First-principles data

| crystal | symmetry | system | theory | remark | result |
|---|---|---|---|---|---|
| gaseous SnCl2(NCMe)⁺ | - | doublet, cation of: (acetonitrile)dichlorotin | ωB97X-D3(BJ) | - | zero-point vibrational energy (ZPVE) 1.346 eV |
| SiO2 on Si(001) | - | Si dangling bond (backed by three Si, a model of the Pb1 centre) near the interface, 0.6 Å into the Si from interface 2, total charge 0, reaction: Si-H + H2O → Si-OH + H2 | r2SCAN meta-GGA | one path at one site in one model; the products have a lower arrangement; not checked against measurements | activation energy for the reverse reaction, Ea,r 1.55 eV; EFS − EIS -0.04 eV |
| a-GaZnO (Ga:Zn = 1:1) | - | Zn atom (bonded to 4 O; 2.57 Å from the defect) at interstitial H (charge +1; as a hydroxyl; nearest metals Ga at 2.4 Å, Ga at 2.6 Å, Zn at 2.6 Å, Zn at 2.6 Å and Zn at 2.6 Å) | HSE06 on r2SCAN geometries | such values missed their lab check; a learned potential made the glass; includes a lasting rearrangement of the glass | C_Q(⁶⁷Zn) 30.7 MHz |
| TiO2 in the rutile structure with Ti partially replaced by Sc and Sb (2 and 2, respectively, in 8 formula units) | - | lowest arrangement found, stress-free, space group C2/m, the ideal rutile cell's axes a ≤ b, single domain at 0 K and fixed strain | DFT (PBEsol) | the same calculation in r2SCAN+rVV10 missed its lab check; undoped rutile TiO2 comes out much too soft | mean static relative permittivity 42.8; static k-value in the a direction 47.5; εb(0) 47.5; zero-frequency relative permittivity for E ∥ c 33.5 |
| SrSn | Cmcm | r2SCAN structure, axes c < a < b | r2SCAN + Boltzmann transport with a constant mean free path | not checked against measurements | three-axis average of the transverse orbital MR at a field-mean free path product of 100 T nm 0.88 %; three-axis average of the transverse orbital MR at a field-mean free path product of 1000 T nm 39 %; longitudinal Lorentz-force magnetoresistance Δρ/ρ0 (three-axis mean, B × mean free path = 100 T nm) 0.30 %; longitudinal Lorentz-force magnetoresistance Δρ/ρ0 (three-axis mean, B × mean free path = 1000 T nm) 7.1 % |
| bare Cu(111) surface | - | surface Cu atom (bonded to 9 Cu, and to Cl of the adsorbate; level with the adsorbate-free surface's top heavy atom; one of 6 alike) beside reacted SOCl2 (split into OS (on Cu) and 2 × Cl (on Cu)), coverage 1.14 per nm² | PBEsol ΔSCF on r2SCAN+rVV10 geometries | other products may be lower | binding energy Eb of the copper 2p3/2 level with respect to the Fermi energy after calibration to one experimental line 932.63 eV; EB(Cu 2p3/2) − EB(substrate Cu 2p3/2) -0.18 eV |
| PtAl | P213 | antisite disorder, long-range order parameter 0.75, where 1 is ordered and 0 random, atoms at rest, averaged over directions | LDA + Kubo-Greenwood on PBEsol geometries | not checked against measurements; the host has few or slow carriers, so it may be off severalfold; spin-orbit coupling, which is left out, would probably raise it | residual resistivity ρ0 146 micro-ohm cm |
| reaction Al(CH3)2Cl2* + Ir(CO)3* → Ir(CH3)(CO)3* + Al(CH3)Cl2* on the Al/Ir-terminated IrAl(110) surface | - | - | harmonic transition-state theory on r2SCAN+rVV10//rev-vdW-DF2 | the same calculation in rev-vdW-DF2 missed its lab check on barriers; further bonds break past the saddle | log₁₀(k1/s⁻¹), forward step, per site with θ = 1 for each adsorbed reactant, T = 200 °C -0.9; log₁₀(k1/s⁻¹), forward step, per site with θ = 1 for each adsorbed reactant, T = 300 °C 1.7; log₁₀(k1/s⁻¹), forward step, per site with θ = 1 for each adsorbed reactant, T = 400 °C 3.5; log10(k_rev/s⁻¹) at 300 °C, per site at unit coverages -4.1 |
| Ga–As bond oxidation in GaCl2(H2O)-AsH2 (GaAs cluster model) by aqueous Br2 | - | 3 further explicit waters, etchant at 1 mol/L, multistep oxidation | ωB97M-V/C-PCM//B3LYP-D4 | this method missed its lab check; no saddle was found, so a constrained structure stands in for it; includes the metal's uptake of water; the metal may hold too few waters | Gibbs energy at 25 °C of the third activated complex (formation of the As–Br bond and transfer of hydrogen) taking the separated reactants as zero -39.4 kJ mol⁻¹ |
| gas-phase reaction Pb(NEt2)2 → Pb(NEt2) + NEt2 | - | - | CCSD(T)//PBE0-D3(BJ) | not checked against measurements | bond dissociation enthalpy at 298 K 189.8 kJ mol⁻¹ |
| freestanding (100) film of orthorhombic TiO2 (brookite, space group Pbca) with a thickness of 3 cation layers | - | indexed on a 9.2 × 5.4 × 5.1 Å cell, bare | one-shot HSE06 on r2SCAN+rVV10 orbitals and geometries | not checked against measurements; the k-mesh can miss a band edge | ionization energy of the surface with the higher vacuum level 9.07 eV; ionisation energy I measured to the lower of the slab's two vacuum levels 8.89 eV |
| the first transition state in the aqueous cleavage of the Sn-O bond of Sn(OH)3-OSn(OH)3 (a cluster model of SnO2) by HF | - | 1 further explicit water, etchant at 1 mol/L, a path on which the metal first binds the new group; at this point: Sn-F forms and H transfer | B3LYP-D4/C-PCM | - | Sn(central)–O(leaving) bond length 2.043 Å; imaginary frequency magnitude 35 cm^-1; forming Sn–F bond distance 2.989 Å; angle of the bond being formed to the leaving-group bond 77 deg |
| gas-phase reaction Li(OiPr) → Li(OH) + propene | - | - | ωB97M(2)//PBE0-D3(BJ) | not checked against measurements | single-step enthalpy barrier at 298 K 245.1 kJ mol⁻¹ |
| pyridine adsorbed on bare AlN(10-10) | - | coverage 1.08 per nm², intact | rev-vdW-DF2//r2SCAN+rVV10 | not checked against measurements | adsorption energy E_ads (negative = exothermic) -1.82 eV |
| two-atom system of uncharged Sb and Au in free space | - | lowest electronic state found, head-on collision, by centre-of-mass energy | scalar-relativistic PBE0 | not checked against measurements | minimum approach distance at an energy of 1000 eV 0.766 Å; minimum approach distance at an energy of 3000 eV 0.564 Å |
| TaN(001)/amorphous HfO2/TaN(001) | - | O atom (bonded to 4 Hf at 2.12 to 2.29 Å; 4.1 Å into the amorphous HfO2 from the electrode's outer plane) in a stack | r2SCAN meta-GGA | one small model of the interface | Bader partial charge q of oxygen (ground state) -1.36 e; screening charge (electrons gained) on the core-hole atom in bands within roughly 1 eV of EF 0.00 |
| In-Ga-Zn oxide (amorphous, 4:2:3 metal atomic ratio) | - | H atom (of a hydroxyl; nearest O at 0.971 and 1.96 Å; its O has In at 2.08 Å (which has 6 O), In at 2.20 Å (5 O)) at interstitial H (charge +1; as a hydroxyl; nearest metals Ga at 2.4 Å, Zn at 2.5 Å, In at 2.5 Å, Zn at 2.7 Å and In at 2.7 Å) | r2SCAN meta-GGA | such values missed their lab check, which had only other elements; a learned potential made the glass | ²H quadrupole coupling constant C_Q 0.271 MHz; quadrupolar asymmetry parameter ηQ 0.07 |
| two-atom system of uncharged Mn and Sr in free space | - | lowest electronic state found, spin-unrestricted | scalar-relativistic Hartree-Fock | unlike r2SCAN's | difference between the numbers of majority- and minority-spin electrons at 2.8 Å 7; difference between the numbers of majority- and minority-spin electrons at 3 Å 7 |
| gas-phase ion-pair formation e⁻ + SiF(OEt) → Si(OEt)⁺ + F⁻ + e⁻ | - | - | B2GP-PLYP-D3(BJ)//ωB97X-D3(BJ) | not checked against measurements | Eth (thermochemical, 0 K) 9.12 eV |
| organosilicate glass (SiCOH) with one methyl group to three Si (modelled as Si30C10O55H30) | - | reaction Si-O + NH3 → Si-NH2 + H-O of one molecule with one Si-O bond, lowest found in a search over such bonds | r2SCAN+rVV10 | barely checked against measurements; the glass is a bond-switching model; probably about 0.2 eV too low, to judge by coupled cluster on molecules | ETS (vs. free gas + empty glass) 0.55 eV |
| tetragonal perovskite BaO3Ti | - | Ru_i center | G0W0@r2SCAN + r2SCAN relaxation energies | the perfect host is probably unstable at 0 K; a lower state may be missing; less sure for a partly filled d or f shell; the host's gap is unsure; not converged with the cell's size; not checked against measurements | (+/0) level relative to the valence band maximum 2.80 eV |
| low-density amorphous InGaZnO4 (5.24 g/cm³) | - | In atom (bonded to 4 O and 1 H; to 6 O without the defect; 1.87 Å from the defect) at interstitial H (charge -1; as H on metal; nearest metals In at 1.8 Å, In at 1.9 Å, Zn at 2.8 Å, Zn at 3.0 Å and Zn at 3.3 Å) | LAK on r2SCAN geometries | such values missed their lab check, which had only other elements; a learned potential made the glass; usually not the lowest form at this charge; includes a lasting rearrangement of the glass | nuclear quadrupole interaction constant C_Q(¹¹⁵In) 200 MHz |
| a-SiO2 (4.1 OH/nm²) | - | reaction [C8H11O2Si]* + Ru(tmm)(CO)3 → [C8H11O2Si]Ru(tmm)(CO)2* + CO (Ru(tmm)(CO)3 = tricarbonyl(trimethylenemethane)ruthenium) at a full inhibitor layer of trimethoxy(phenyl)silane (bound by SiPh(OMe)3 + H* → SiC8H11O2* + CH4O; 2.1 per nm²), less one molecule per cell,, 1.45 nm² cell | rev-vdW-DF2//r2SCAN+rVV10 | not checked against measurements; one patch of a glass that a learned potential made; the reference layer relaxed to a lower form; the slab has a lower form | energy change of reaction from isolated reactants to adsorbed products 1.42 eV |
| gas-phase ion-pair formation e⁻ + GeMe(SiH3) → Ge(SiH3)⁺ + CH3⁻ + e⁻ | - | - | PBE0-D3(BJ)//ωB97X-D3(BJ) | not checked against measurements | Eth (thermochemical, 0 K) 10.24 eV |
| gas-phase dissociation AlH2(NEtMe2) → AlH2 + NEtMe2 | - | - | ωB97M-V//ωB97X-D3(BJ) | not checked against measurements | BDE at 0 K 1.12 eV |
| reaction SiH3N(CH3)2* → SiH2N(CH3)2* + H* on Co/Si-terminated CoSi(100) precovered with 1.3 iPr-amd per nm² | - | 1.56 nm² cell, iPr-amd: N,N'-diisopropylacetamidinate | rev-vdW-DF2 | this method missed its lab check on clean surfaces' barriers; the clean surface's cell may differ in width | change in transition-state energy from the clean surface, with both energies relative to the gas 0.82 eV |
| bond scission of adsorbed RuH2(PF3)2 that gives RuH2(PF3)* and PF3* on the Al-terminated (100) surface of RuAl | - | - | harmonic transition-state theory on optB88-vdW//rev-vdW-DF2 | the same calculation in rev-vdW-DF2 missed its lab check on barriers | log₁₀ of the forward rate constant kf (s⁻¹) at 200 °C -3.1; log₁₀ of the forward rate constant kf (s⁻¹) at 300 °C 0.0; log₁₀ of the forward rate constant kf (s⁻¹) at 400 °C 2.1 |
| 4H-CSi | - | Ir_Si center, on the 2b site with 4 C neighbours at a mean 1.89 Å | r2SCAN with HSE06 band edges | - | most positive stable charge state 1 e |
| two-atom system of uncharged S and Cl in free space | - | lowest electronic state found, relative to the separate atoms | scalar-relativistic CCSD(T) | not checked against measurements | interaction energy at a separation of 0.45 Å 905.5 eV; interaction energy at a separation of 0.5 Å 674.5 eV; interaction energy at a separation of 0.6 Å 403.3 eV; interaction energy at a separation of 0.7 Å 260.9 eV; interaction energy at a separation of 0.8 Å 176.0 eV; interaction energy at a separation of 0.9 Å 117.5 eV |
| (110) face of silicon in which every outermost atom carries one hydrogen atom | - | SnCl4 adsorbed, 1.25 nm² cell, gas at 10 Pa | transition-state theory on r2SCAN+rVV10 | not checked against measurements | log10(θ) at adsorption-desorption equilibrium for the intact molecule, 250 °C, reactions ignored -9.6 |
| NH2O⁻-mediated Si–N bond breaking in the Si(NH2)2F-NHSiH3 cluster model of silicon nitride in water | - | 3 further explicit waters, etchant at 1 mol/L, associative path | ωB97M-V/SMD//B3LYP-D4 | this method missed its lab check; probably overstates the barrier, as another protonated group would leave first; ωB97M-V's Si-N barriers are far below those from measured etch rates | electronic part (gas phase) of the Gibbs activation barrier at 25 °C 15.3 kJ mol⁻¹; implicit-solvent correction to the activation free energy at 25 °C 45.1 kJ mol⁻¹; ΔZPE term of the free-energy barrier ΔG‡ at 25 °C -4.9 kJ mol⁻¹; ΔH_therm contribution to ΔG‡(25 °C) -1.1 kJ mol⁻¹; entropy correction (-TΔS) to the Gibbs activation energy at 25 °C 4.1 kJ mol⁻¹ |
| two-atom system of uncharged Cl and Hg in free space | - | lowest electronic state found, relative to the separate atoms | scalar-relativistic r2SCAN | not checked against measurements | interaction energy at a separation of 1.3 Å 41.01 eV; interaction energy at a separation of 1.4 Å 26.46 eV; interaction energy at a separation of 1.5 Å 16.70 eV; interaction energy at a separation of 1.6 Å 10.16 eV; interaction energy at a separation of 1.8 Å 2.960 eV; interaction energy at a separation of 2 Å -0.012 eV |